Calculated properties

orthorhombic Mg₃TaRh₄ (Pmmm) | DFT (r2SCAN) | reflectivity (450 nm): 51 % | reflectivity (550 nm): 54 % | reflectivity (633 nm): 55 % | reflectivity (650 nm): 55 %
orthorhombic SrPdCuAl₅ (Imm2) | DFT (r2SCAN) | mean imaginary part of the interband dielectric function from 800 to 2500 nm: 28
monoclinic C₈H₆Br₂Cl₂CuN₄ (P2₁/c) | r2SCAN+rVV10 | hole effective mass along the a axis: 1.0 m_0 | hole effective mass along [010]: 5.2 m_0
triclinic Bi₇ScTi₆O₂₄ (P1) | DFT (r2SCAN) | mean net atomic charge of Bi from Bader analysis: 2.00 e | mean net atomic charge of Sc from Bader analysis: 2.13 e | mean net atomic charge of Ti from Bader analysis: 2.30 e | mean net atomic charge of O from Bader analysis: -1.25 e
orthorhombic AcZn₂AlSi (Imm2) | DFT (r2SCAN) | n(Ac 6d) per atom summed over filled states: 2.7 | mean energy of the filled actinium 6d states measured from the Fermi level: -3.07 eV | n(Ac 5f) per atom summed over filled states: 0.5 | mean energy of the filled actinium 5f states measured from the Fermi level: -3.22 eV | n(Zn 3d) per atom summed over filled states: 9.9 | mean energy of the filled zinc 3d states measured from the Fermi level: -7.80 eV
Fr2PBr5 (I4mm) | r2SCAN+rVV10 | hole effective mass in the ab plane: 1.4 m_0
orthorhombic Mn2B (Fddd) | DFT (r2SCAN) | rigidity modulus: 181 GPa | Young's modulus: 427 GPa | Poisson's coefficient ν: 0.18 | density ρ: 7.29 g/cm³ | bulk modulus −V(∂P/∂V): 221 GPa | universal elastic anisotropy index: 0.02 [experimental value: density = 7.19 g/cm³ (orthorhombic, FeCrB type, single crystal, X-ray diffraction)]
rhombohedral Zr₂V₃Ru (R3̄m) | DFT (r2SCAN) | n(Zr 4d) per atom summed over filled states: 3.1 | mean energy of the filled zirconium 4d states measured from the Fermi level: -1.48 eV | n(V 3d) per atom summed over filled states: 3.9 | mean energy of the filled vanadium 3d states measured from the Fermi level: -1.31 eV | n(Ru 4d) per atom summed over filled states: 7.3 | mean energy of the filled ruthenium 4d states measured from the Fermi level: -2.79 eV